Computed values

With DFT (r2SCAN), we obtain for Ba3Au4Al4 in I-43m an electrons per atom (filled shells, Ba 5p) of 6.0, a band centre from the Fermi level (filled shells, Ba 5p) of -13.90 eV, an electrons per atom (filled shells, Au 5d) of 9.7, a band centre from the Fermi level (filled shells, Au 5d) of -5.07 eV, an electrons per atom (filled shells, Al 3p) of 2.6 and a band centre from the Fermi level (filled shells, Al 3p) of -2.91 eV.

Calculations on LaAlGe₂O₇ in P2₁/c, monoclinic with DFT (r2SCAN) yield an electrons per atom (filled shells, Ge 4s) of 0.5, a band centre from the valence band top (filled shells, Ge 4s) of -7.30 eV, an electrons per atom (filled shells, Ge 4p) of 1.0, a band centre from the valence band top (filled shells, Ge 4p) of -4.13 eV, an electrons per atom (filled shells, O 2p) of 5.0 and a band centre from the valence band top (filled shells, O 2p) of -2.42 eV.

With r2SCAN+U, we obtain for CaLa₂Mn₃O₉ in P3̄c1, trigonal an electrons per atom (filled shells, O 2p) of 5.0 and a band centre from the Fermi level (filled shells, O 2p) of -3.87 eV.

Calculations on YNi₂In₃ in P6/mmm, hexagonal with DFT (r2SCAN) yield an electrons per atom (filled shells, Y 4d) of 2.0, a band centre from the Fermi level (filled shells, Y 4d) of -1.88 eV, an electrons per atom (filled shells, Ni 3d) of 9.0, a band centre from the Fermi level (filled shells, Ni 3d) of -1.59 eV, an electrons per atom (filled shells, In 5s) of 1.0 and a band centre from the Fermi level (filled shells, In 5s) of -6.40 eV.

With r2SCAN+rVV10, we obtain for FrLaHgS₃ in Cmcm, orthorhombic an electrons per atom (filled shells, La 5d) of 1.8, an electrons per atom (filled shells, La 4f) of 0.2, a band centre from the valence band top (filled shells, La 4f) of -0.71 eV, an electrons per atom (filled shells, Hg 5d) of 9.9, a band centre from the valence band top (filled shells, Hg 5d) of -6.17 eV and an electrons per atom (filled shells, S 3p) of 4.9.

With DFT (r2SCAN), we obtain for NaYAs₂O₇ in C2, monoclinic an electrons per atom (filled shells, Y 4d) of 1.1, a band centre from the valence band top (filled shells, Y 4d) of -2.57 eV, an electrons per atom (filled shells, As 4s) of 0.5, a band centre from the valence band top (filled shells, As 4s) of -8.06 eV, an electrons per atom (filled shells, As 4p) of 1.2 and a band centre from the valence band top (filled shells, As 4p) of -4.26 eV.

Calculations on Sc₂Cr₄Co₃C₃ in C2/c, monoclinic with DFT (r2SCAN) yield an electrons per atom (filled shells, Sc 3d) of 1.9, a band centre from the Fermi level (filled shells, Sc 3d) of -2.59 eV, an electrons per atom (filled shells, Cr 3d) of 5.1, a band centre from the Fermi level (filled shells, Cr 3d) of -2.48 eV, an electrons per atom (filled shells, Co 3d) of 7.7 and a band centre from the Fermi level (filled shells, Co 3d) of -2.57 eV.

With DFT (r2SCAN), we obtain for Y₂ZnIn₃ in P6₃/mmc, hexagonal an electrons per atom (filled shells, In 5p) of 2.4 and a band centre from the Fermi level (filled shells, In 5p) of -2.64 eV.

With r2SCAN+rVV10, we obtain for C₁₅H₁₃N₅O in P1̄, triclinic an electrons per atom (filled shells, C 2p) of 2.7, a band centre from the valence band top (filled shells, C 2p) of -4.26 eV, an electrons per atom (filled shells, H 1s) of 0.6, a band centre from the valence band top (filled shells, H 1s) of -5.69 eV, an electrons per atom (filled shells, O 2p) of 4.6 and a band centre from the valence band top (filled shells, O 2p) of -3.19 eV.

With DFT (r2SCAN), we obtain for La2Pt9Al16 in Immm an electrons per atom (filled shells, La 5d) of 2.2, a band centre from the Fermi level (filled shells, La 5d) of -2.62 eV, an electrons per atom (filled shells, La 4f) of 0.2, a band centre from the Fermi level (filled shells, La 4f) of -1.91 eV, an electrons per atom (filled shells, Pt 5d) of 9.0 and a band centre from the Fermi level (filled shells, Pt 5d) of -4.38 eV.

With r2SCAN+rVV10, we obtain for La₂CoSe in Cmcm, orthorhombic an electrons per atom (filled shells, La 5d) of 2.2, a band centre from the Fermi level (filled shells, La 5d) of -2.24 eV, an electrons per atom (filled shells, La 4f) of 0.2, a band centre from the Fermi level (filled shells, La 4f) of -1.94 eV, an electrons per atom (filled shells, Co 3d) of 7.8 and a band centre from the Fermi level (filled shells, Co 3d) of -2.03 eV.

Calculations on Ru₂OF₅ in P3₁21, trigonal with DFT (r2SCAN) yield an electrons per atom (filled shells, Ru 4d) of 5.9, a band centre from the valence band top (filled shells, Ru 4d) of -2.86 eV, an electrons per atom (filled shells, O 2p) of 4.5, a band centre from the valence band top (filled shells, O 2p) of -5.52 eV, an electrons per atom (filled shells, F 2p) of 5.5 and a band centre from the valence band top (filled shells, F 2p) of -5.61 eV.

With DFT (r2SCAN), we obtain for La₂CuGe₂ in C2/m, monoclinic an electrons per atom (filled shells, La 5d) of 2.2, a band centre from the Fermi level (filled shells, La 5d) of -2.05 eV, an electrons per atom (filled shells, La 4f) of 0.2, a band centre from the Fermi level (filled shells, La 4f) of -1.57 eV, an electrons per atom (filled shells, Cu 3d) of 9.7 and a band centre from the Fermi level (filled shells, Cu 3d) of -3.26 eV.

With DFT (r2SCAN), we obtain for YAgAuZn in F4̄3m, cubic an electrons per atom (filled shells, Zn 3d) of 10 and a band centre from the Fermi level (filled shells, Zn 3d) of -7.32 eV.

Calculations on Sc₂NiPtSb₂ in Pm, monoclinic with DFT (r2SCAN) yield an electrons per atom (filled shells, Sc 3d) of 1.9, a band centre from the valence band top (filled shells, Sc 3d) of -2.57 eV, an electrons per atom (filled shells, Ni 3d) of 8.9, a band centre from the valence band top (filled shells, Ni 3d) of -2.29 eV, an electrons per atom (filled shells, Pt 5d) of 9.0 and a band centre from the valence band top (filled shells, Pt 5d) of -4.20 eV.

Calculations on Sc₂Fe₃Co in R3̄m, rhombohedral with DFT (r2SCAN) yield an electrons per atom (filled shells, Sc 3d) of 2.0, a band centre from the Fermi level (filled shells, Sc 3d) of -1.81 eV, an electrons per atom (filled shells, Fe 3d) of 6.8, a band centre from the Fermi level (filled shells, Fe 3d) of -2.51 eV, an electrons per atom (filled shells, Co 3d) of 7.8 and a band centre from the Fermi level (filled shells, Co 3d) of -2.42 eV.